DFT results

trititanium pentoxide (space group C2/m, No. 12), -0.5% biaxial strain parallel to (100) / SCAN (remark: doubtful) / near-Fermi-level density of states (DOS, window half-width ≈ 0.4 eV): 0.383 states/eV per atom
VW (space group R-3m, No. 166) / DFT-PBE (remark: doubtful) / near-Fermi-level density of states (DOS, window half-width ≈ 0.4 eV): 0.833 states/eV per atom
CuAl5 (space group R-3c, No. 167) / DFT-PBEsol (remark: doubtful) / near-Fermi-level density of states (DOS, window half-width ≈ 0.4 eV): 0.438 states/eV per atom
CoPtSSe (space group P-6m2, No. 187) / DFT-PBEsol (remark: not the ground state) / near-Fermi-level density of states (DOS, window half-width ≈ 0.4 eV): 0.862 states/eV per atom / largest on-site spin moment: 0.001 Bohr magnetons
Ga5AlN3Sb3 (space group Pm, No. 6), +2% biaxial strain parallel to (010) / revPBE (remark: doubtful) / near-Fermi-level density of states (DOS, window half-width ≈ 0.4 eV): 0.145 states/eV per atom
Cd3Ag2Cu7 (space group P-4m2) / WC (remark: doubtful) / near-Fermi-level density of states (DOS, window half-width ≈ 0.4 eV): 0.308 states/eV per atom
LaIr3GeSi (space group P6/mmm), -4.5% biaxial strain in the (0001) plane / DFT-PBE / near-Fermi-level density of states (DOS, window half-width ≈ 0.4 eV): 0.351 states/eV per atom
ZrSnSe4 (space group Imma, No. 74), +2% biaxial strain in (100), no Poisson relaxation / DFT-PBEsol / near-Fermi-level density of states (DOS, window half-width ≈ 0.4 eV): 0.321 states/eV per atom
Hf4AlN3 (space group P63/mmc) / PW91 / near-Fermi-level density of states (DOS, window half-width ≈ 0.4 eV): 0.237 states/eV per atom
Mg2ScV (space group Pmmm, No. 47), spin-restricted / DFT-PBEsol / near-Fermi-level density of states (DOS, window half-width ≈ 0.4 eV): 1.441 states/eV per atom
Ta3Nb3C2N4 (space group Pm, No. 6), -0.5% biaxial strain parallel to (010) / DFT-PBEsol / near-Fermi-level density of states (DOS, window half-width ≈ 0.4 eV): 0.241 states/eV per atom
ordered Ir2Ge0.75Si0.25 (space group Pmm2, No. 25) / WC / near-Fermi-level density of states (DOS, window half-width ≈ 0.4 eV): 0.490 states/eV per atom
TaSi3C4 (space group P3m1, No. 156) / DFT-r2SCAN / near-Fermi-level density of states (DOS, window half-width ≈ 0.4 eV): 0.132 states/eV per atom
MoReS4 (space group P-3m1), at 4 GPa / DFT-r2SCAN (remark: doubtful) / near-Fermi-level density of states (DOS, window half-width ≈ 0.4 eV): 0.406 states/eV per atom
NbMo3S8 (space group Imm2, No. 44), -1% biaxial strain parallel to (001) / PBE+D3(BJ) (remark: doubtful) / near-Fermi-level density of states (DOS, window half-width ≈ 0.4 eV): 0.240 states/eV per atom
Ta2W2Se7Te (space group P1, No. 1) / DFT-PBE (remark: doubtful) / near-Fermi-level density of states (DOS, window half-width ≈ 0.4 eV): 0.482 states/eV per atom
Sr3TiMoO7 (space group I4mm), +3% biaxial strain in the (100) plane / DFT-PBE / near-Fermi-level density of states (DOS, window half-width ≈ 0.4 eV): 0.236 states/eV per atom / strain energy per atom: 20.36 meV/atom / mean in-plane stress σ∥ (positive = tensile): 7.865 GPa
HfTi2N3 (space group C2/m, No. 12), -1.5% biaxial strain parallel to (001) / DFT-PBEsol / near-Fermi-level density of states (DOS, window half-width ≈ 0.4 eV): 0.369 states/eV per atom / strain energy per atom: 8.425 meV/atom / mean in-plane stress σ∥ (positive = tensile): -8.893 GPa
TiTa2NbCo8 (space group R3m, No. 160), +1.6% axial strain along [0001] at fixed cross-section / r2SCAN+rVV10 / near-Fermi-level density of states (DOS, window half-width ≈ 0.4 eV): 1.086 states/eV per atom / degree of spin polarisation around EF: 2.08 % / largest on-site spin moment: 1.460 Bohr magnetons
Ti5RhAl10 (space group P4mm, No. 99) / DFT-r2SCAN / near-Fermi-level density of states (DOS, window half-width ≈ 0.4 eV): 0.472 states/eV per atom
Cd6SSe3Te2 (space group C2/m) / DFT (LDA) / near-Fermi-level density of states (DOS, window half-width ≈ 0.4 eV): 0.295 states/eV per atom
anti-Th3P4-type La4Sb3 / DFT-PBE (remark: doubtful) / near-Fermi-level density of states (DOS, window half-width ≈ 0.4 eV): 0.957 states/eV per atom
MnGa4 (space group Im-3m, No. 229) / DFT-PBEsol (remark: doubtful) / near-Fermi-level density of states (DOS, window half-width ≈ 0.4 eV): 0.371 states/eV per atom
Ge9Si2C5 (space group Pm) / PBEsol+SOC / near-Fermi-level density of states (DOS, window half-width ≈ 0.4 eV): 0.275 states/eV per atom
Sb2Sr2CaFe2O8 (space group I4/mmm, No. 139) / PBE+D3(BJ) / near-Fermi-level density of states (DOS, window half-width ≈ 0.4 eV): 0.295 states/eV per atom / degree of spin polarisation around EF: -50.38 % / largest on-site spin moment: 2.160 Bohr magnetons
Fe2PtPd (space group P4/mmm), no spin / DFT-r2SCAN / near-Fermi-level density of states (DOS, window half-width ≈ 0.4 eV): 2.067 states/eV per atom
Zr4S2Se3Te3 (space group P3m1, No. 156) / r2SCAN+rVV10+SOC / near-Fermi-level density of states (DOS, window half-width ≈ 0.4 eV): 0.382 states/eV per atom
SnBi2Se4 (space group Fmmm, No. 69) / DFT (LDA) / near-Fermi-level density of states (DOS, window half-width ≈ 0.4 eV): 0.310 states/eV per atom
Au4In7Sb (space group Amm2, No. 38) / LAK / near-Fermi-level density of states (DOS, window half-width ≈ 0.4 eV): 0.329 states/eV per atom
Ag5LiF6 (space group P-3m1, No. 164), -3% biaxial strain parallel to (0001) / PBE+D4 / near-Fermi-level density of states (DOS, window half-width ≈ 0.4 eV): 0.068 states/eV per atom
HfNbTi2O8 (space group Cmm2, No. 35) / DFT-PBEsol / near-Fermi-level density of states (DOS, window half-width ≈ 0.4 eV): 0.346 states/eV per atom / degree of spin polarisation around EF: 37.64 % / largest on-site spin moment: 0.278 Bohr magnetons
Cu7AuIn4 (space group P-6m2), at 8 GPa / DFT-PBE / near-Fermi-level density of states (DOS, window half-width ≈ 0.4 eV): 0.196 states/eV per atom